{"compound": "Mg₃Y₃PdAuCu", "space_group": "P3, No. 143", "system": "neutral gold interstitial (Auᵢ), cell size N_atoms = 27", "method": "HSEsol", "density of states within about 0.4 eV of the Fermi level [states/eV per atom]": 0.592}